DFT results

MgCrPt6 (P4/mmm) was studied in r²SCAN, where its orbital-resolved DOS at E$_F$ for Cr 3d (eV⁻¹ per Cr atom) equals 2.46 and its orbital-resolved DOS at E$_F$ for Pt 5d (eV⁻¹ per Pt atom) equals 1.03.

Ba$_2$MgAu$_2$ (Ibam, #72) was studied in r²SCAN, where its daylight transmittance of a 10 nm film equals 41 %, its energy width ΔE of the hyperbolic window equals 0.00 eV and its interband ε$_2$ averaged over 800–2500 nm equals 31.

Within r²SCAN+SOC, Tl$_2$In$_3$I$_5$ (C2/m, #12) is found to have a spin-splitting energy ΔE (VB) of 0.00 meV, a linear-in-k valence-band spin-splitting parameter of 0.00 eV Å, a spin-orbit-induced spin splitting in the conduction band of 0.00 meV and a conduction band spin splitting parameter α$_c$ of 0.00 eV Å.

monoclinic DyKSiSe4 (P21, #4) was studied in HSE06 (remark: 4f levels left out), where its calculated lowest direct bandgap equals 3.18 eV.

Within r²SCAN+U, GdCrF$_6$ (R$\bar{3}$, #148) is found to have a volume per atom of 15.2 A^3/atom.

Zr2Ni4GaAl (P-3m1) was studied in r²SCAN, where its avg. Bader charge (Zr) equals 1.65 e, its avg. Bader charge (Ni) equals -1.22 e, its avg. Bader charge (Ga) equals -0.01 e and its avg. Bader charge (Al) equals 1.59 e.

Zn$_{11}$InGa (C2/m, #12) was studied in r²SCAN, where its ħω_p equals 7.21 eV, its Fermi velocity v$_F$ (rms) equals 10.6 ×10⁵ m/s, its electrical resistivity times electron MFP equals 10.7 ×10⁻¹⁶ Ω m², its lowest plasma frequency ω$_p$ equals 6.34 eV, its plasma frequency along the direction where it is highest equals 8.00 eV and its resistivity × MFP along the best axis equals 9.15 ×10⁻¹⁶ Ω m².

Cs$_3$Cu$_2$Br$_5$ (Pnma, #62) was studied in r²SCAN+rVV10 shifted to the HSE06 gap, where its direct optical absorption onset E$_{onset}$ at 1 μm⁻¹ equals 4.14 eV, its calculated absorption onset relative to the band gap equals 0.24 eV, its direct optical absorption onset E$_{onset}$ at 10 μm⁻¹ equals 5.22 eV, its absorption coefficient at 589 nm from direct transitions equals 0.00 per μm and its ideal PCE at 0.5 μm absorber thickness (direct transitions only) equals 0.0 %.

Within r²SCAN, Hf$_2$Co$_{17}$ (R$\bar{3}$m, #166) is found to have a g(E$_F$) of 0.70 per eV per atom.

Ti$_3$TaFe$_8$ (R3m, #160) was studied in r²SCAN (remark: metallic, and in good metals electrons carry most of the heat), where its Pugh ratio (K/G) equals 1.60, its v$_l$ equals 6.02 km/s, its sound velocity v$_T$ (shear mode) equals 3.51 km/s, its average speed of sound equals 3.89 km/s, its Θ$_D$ equals 490 K and its minimum lattice thermal conductivity equals 1.3 W/mK.

ZrPtAl2 (Cmcm) was studied in r²SCAN, where its avg. Bader charge (Zr) equals 1.50 e, its avg. Bader charge (Pt) equals -3.85 e and its avg. Bader charge (Al) equals 1.17 e.

Ba$_2$LuIrO$_6$ (Fm$\bar{3}$m, #225) was studied in r²SCAN, where its ħω_p equals 1.83 eV, its Fermi velocity v$_F$ (rms) equals 2.40 ×10⁵ m/s, its electrical resistivity times electron MFP equals 38.0 ×10⁻¹⁶ Ω m² and its current spin polarisation P equals -100 %.

Within r²SCAN+U+rVV10, monoclinic TiMnRbCl6 (C2/c, #15) is found to have a m$_e$* (DOS) of 10 m0, a conduction-band effective DOS at 300 K of 8.5e+20 cm^-3, a separation between the lowest conduction band and the next one of the same spin of 0.00 eV, an E$_{CBM}$(opposite spin) − E$_{CBM}$ of 0.66 eV, a hole effective mass of 7.8 m0 and a density-of-states mass m$_d$* for holes of 7.6 m0.

Within r²SCAN+rVV10 shifted to the HSE06 gap, AsPoBr (P3m1, #156) is found to have a calculated absorption onset relative to the band gap of 0.07 eV, a direct optical absorption onset E$_{onset}$ at 10 μm⁻¹ of 1.54 eV, an absorption coefficient at 589 nm from direct transitions of 36 per μm and an ideal PCE at 0.5 μm absorber thickness (direct transitions only) of 13.7 %.

RbPrIn$_2$Br$_6$ (R3, #146) was studied in r²SCAN+rVV10, where its E$_{form}$ equals -1.51 eV per atom.

Sr4BiNTe (Cmcm) was studied in r²SCAN+rVV10, where its ΔE$_{hull}$ equals 32 meV atom⁻¹, its cohesive energy (E$_{coh}$) equals 3.86 eV per atom, its crystallographic density D$_x$ equals 5.29 g/cm³ and its formation energy per atom including spin-orbit coupling equals -1.332 eV per atom.